Simulation summary

1. SrPbTi$_2$O$_6$ (P4/mmm, #123), P4/mmm-ordered, unlike-pair fraction 33%: GGA-PBE density 6.526 g/cm³, mean distance to the nearest neighbour 2.136 Å
2. MgZn$_2$S$_3$ (Cc, #9): LDA density 3.528 g/cm³, mean distance to the nearest neighbour 2.317 Å, lattice constant a 6.612 Å, lattice constant b 11.49 Å, lattice constant c 6.599 Å, β of the conventional cell 109.3 °
3. Mn$_2$Mo (P6$_3$/mmc, #194): GGA-PBE density 9.218 g/cm³, mean distance to the nearest neighbour 2.455 Å, lattice constant a 4.704 Å, lattice constant c 7.739 Å, mean distance from the Mn site to its 6 nearest neighbours 2.370 Å
4. Rb$_2$KVO$_8$ (I$\bar{4}$2m, #121): GGA-PBEsol density 3.547 g/cm³, mean distance to the nearest neighbour 1.815 Å, lattice constant a 6.919 Å, lattice constant c 7.608 Å, mean distance from the V site to its 8 nearest neighbours 1.922 Å
5. Au$_2$ZnSnO$_4$ (P$\bar{3}$m1, #164): GGA-PBEsol density 9.606 g/cm³, mean distance to the nearest neighbour 2.061 Å, lattice constant a 3.201 Å
6. V$_2$SeS (Imm2, #44): r²SCAN density 6.173 g/cm³, mean distance to the nearest neighbour 2.432 Å, lattice constant a 3.231 Å, lattice constant b 6.335 Å, lattice constant c 5.597 Å, mean distance from the V site to its 6 nearest neighbours 2.447 Å
7. Hf$_3$Ta$_2$Nb$_2$N$_7$ (R3m, #160): GGA-PBE density 12.55 g/cm³, mean distance to the nearest neighbour 2.221 Å, lattice constant a 3.166 Å, lattice constant c 54.02 Å, mean distance from the Hf site to its 6 nearest neighbours 2.240 Å
8. Ga2B4N3P3 (P3m1): rev-vdW-DF2 density 3.621 g/cm³, mean distance to the nearest neighbour 1.852 Å, lattice constant a 2.960 Å, lattice constant c 19.20 Å, mean distance from the Ga site to its first shell of neighbours 1.822 Å